DFT results

At the r²SCAN level, F interstitial at the Si-core 90° basal Shockley partial dislocation in hexagonal silicon carbide (P6_3mc) (4H polytype, Burgers vector 1/3⟨1-100⟩, line along ⟨11-20⟩, glide plane (0001), core structure: glide set, with the double-period reconstruction, one defect per 12.3 Å of line) (remark: this method missed its lab check in Si) shows a binding energy to the dislocation (positive = attractive) for a mid-gap Fermi level, charge state +1 at the core and -1 in the bulk of 2.59 eV, a binding energy to the dislocation in charge state +1 (positive = attractive) of 4.16 eV and a binding energy to the dislocation in charge state -1 (positive = attractive) of 1.83 eV.